Calculated properties

CHCCHCC on Al/Co-terminated CoAl(110) in the presence of preadsorbed oxygen (4.4 × 10¹⁴ atoms/cm²), in-plane cell area 0.91 nm² by rev-vdW-DF2 (remark: the layer rearranges into a lower form than its reference) → shortest bond from adsorbate C to surface Co 1.88 Å, shortest bond from adsorbate C to surface Al 2.21 Å, longest C-C bond length within the adsorbate 1.42 Å, C-H bond length within the adsorbate 1.10 Å